formula, space group, observed, functional, remark, energy of formation [eV per atom]
AuNaK2O, P4/mmm, -, SevenNet-l3i5+D3(BJ) (machine-learned potential), -, -0.83
β-SrCN2, R-3m, SrCN2 (phase not stated): formation enthalpy = -72.5 kcal/mol (298 K), RPA@r2SCAN, doubtful: it includes the strain energy of another functional's geometry, -0.88
Zn2Co3Ta, P4/mmm, -, PET-OMat-S (machine-learned potential), -, -0.12
Sn3NiCu5Sb3, R3, -, PET-OMat-S (machine-learned potential), -, -0.05